When Zn2SnO4 (P4122) with Ta on 6.25% of the Zn sites (1.5×10²¹ cm⁻³) (periodic array of neutral dopants, site beside 6 O, at the undoped r2SCAN lattice, site symmetry 1, no spin-orbit coupling) is calculated with HSE06 on r²SCAN geometries (remark: not checked against measurements), the mean energy of the minority-spin Ta d level in the conduction band relative to the VBM is 6.53 eV, the minority-spin Ta d resonant band minimum in the conduction band relative to the VBM is 6.09 eV, the upper edge of the minority-spin Ta d resonance in the conduction band relative to the VBM is 7.10 eV, the occupancy of the minority-spin Ta d level in the conduction band is 0.0 % and the share on Ta of the minority-spin Ta d level in the conduction band is 41 %.